Computed values

Compound; System; Theory; Remark; Result
freestanding (001)-oriented film of θ-phase Al2O3 (C2/m, 4 cation layers thick); indices defined for lattice constants 11.8, 2.9, 5.6 Å, nothing adsorbed; HSE06 on r2SCAN+rVV10 geometries; "not checked against measurements; it may have no barrier to the lower form; only metastable; the k-mesh can miss a band edge"; "ionisation potential referenced to the higher of the two faces' vacuum levels 9.47 eV; ionisation energy I measured to the lower of the slab's two vacuum levels 7.04 eV; electron affinity referenced to the higher of the slab's two vacuum levels 5.47 eV; electron affinity of the surface with the lower vacuum level 3.05 eV; calculated band gap Eg (counting any surface states) 4.0 eV"
substrate-free HfO2 film 3 cation layers thick, cut parallel to the (-111) plane of the monoclinic P21/c crystal; 4 H2O(ads) per side per cell, cell area 44 Å²; r2SCAN+rVV10; "the same calculation in HSE06 missed its lab check; some molecules are loosely bound and turn easily; sensitive to the arrangement of H; the k-mesh can miss a band edge"; ionization energy (IE) from the bulk VBM to the mean vacuum level of the two faces 5.49 eV